Computed values

We ran r2SCAN+rVV10 on KHSe [R3m, rhombohedral] and found that its highest hole effective mass in any crystal direction is 1.65 m0, its hole density-of-states effective mass is 2.47 m0, its energy separation to the next band at the valence band maximum is 0.00 eV and its minimum splitting between the top two valence bands near the VBM is 0.00 eV.
We ran r²SCAN on scandium oxyiodide [P4/nmm, tetragonal] and found that its highest hole effective mass in any crystal direction is 6.89 m0, its energy separation to the next band at the valence band maximum is 0.16 eV, its smallest vertical gap to the next band up among states near the conduction band edge is 0.00 eV, its minimum splitting between the top two valence bands near the VBM is 0.00 eV and its ⟨m$_{h}$*⟩ parallel to the layers (r²SCAN) is 0.40 m0.
We ran r2SCAN+rVV10 on LaMgAsI$_{2}$ [P2/m, monoclinic] and found that its highest hole effective mass in any crystal direction is 36.02 m0, its energy separation to the next band at the valence band maximum is 0.15 eV, its smallest vertical gap to the next band up among states near the conduction band edge is 1.14 eV, its minimum splitting between the top two valence bands near the VBM is 0.05 eV, its abs(E$_{c}$↑ − E$_{c}$↓) is 0.00 eV and its absolute VBM offset between spin channels is 0.00 eV.
We ran r²SCAN on lanthanum oxyselenide [P-3m1, trigonal] and found that its highest hole effective mass in any crystal direction is 3.27 m0, its hole density-of-states effective mass is 2.44 m0, its energy separation to the next band at the valence band maximum is 0.00 eV and its minimum splitting between the top two valence bands near the VBM is 0.00 eV.
We ran r2SCAN+rVV10 on B-beta cesium tin iodide and found that its highest hole effective mass in any crystal direction is 0.10 m0, its energy separation to the next band at the valence band maximum is 1.51 eV, its smallest vertical gap to the next band up among states near the conduction band edge is 0.20 eV and its minimum splitting between the top two valence bands near the VBM is 1.40 eV.
When CsAu$_{3}$S$_{2}$ [P-3m1, trigonal] is calculated with r2SCAN+rVV10, the highest hole effective mass in any crystal direction is 1.39 m0, the energy separation to the next band at the valence band maximum is 0.00 eV, the smallest vertical gap to the next band up among states near the conduction band edge is 0.00 eV and the minimum splitting between the top two valence bands near the VBM is 0.00 eV.
We ran r²SCAN on γ-indium sulfide [P-3m1, trigonal] and found that its highest hole effective mass in any crystal direction is 2.14 m0, its energy separation to the next band at the valence band maximum is 0.74 eV, its smallest vertical gap to the next band up among states near the conduction band edge is 2.94 eV, its minimum splitting between the top two valence bands near the VBM is 0.17 eV and its ⟨m$_{h}$*⟩ parallel to the layers (r²SCAN) is 2.14 m0.
When KFe$_{2}$AsSe [Amm2, orthorhombic] is calculated with r²SCAN, the highest hole effective mass in any crystal direction is 36.86 m0, the energy separation to the next band at the valence band maximum is 0.02 eV, the smallest vertical gap to the next band up among states near the conduction band edge is 0.11 eV and the minimum splitting between the top two valence bands near the VBM is 0.00 eV.